First-principles data

[DFT-HSE06] wurtzite AlN (P63mc), Ir on Al's site, charge -1, spin 3/2, about C3v symmetry, nucleus: N with 3 Al at 1.84 to 1.85 Å and 1 Ir at 2.14 Å, 2.14 Å from the atom with the most spin, mean of 3 alike: principal ¹⁴N hyperfine value (smallest in size) = 4.48 MHz, principal ¹⁴N hyperfine value (middle in size) = 4.51 MHz, principal ¹⁴N hyperfine value (largest in size) = 8.32 MHz, core-polarization part of the isotropic ¹⁴N hyperfine coupling = -2.35 MHz